| Crystal | Symmetry | System | Theory | Result |
|---|---|---|---|---|
| Ag2VPO6 | C2/m | Hf substituting for V, 1 in 4 | r2SCAN | total spin magnetic moment of the cell 0.999 μ_B; largest local magnetic moment (spin contribution) 0.340 μ_B |
| CoRh$_{2}$ScB | P4/mmm | neutral Rh-on-B antisite defect (RhB), 30-atom host supercell | PBEsol | DOS near E$_{F}$ (about ±0.4 eV) 0.769 states/eV per atom; spin polarisation of the electronic states near the Fermi level -25.12 %; total spin magnetic moment of the cell 6.276 μ_B; largest local magnetic moment (spin contribution) 1.228 μ_B |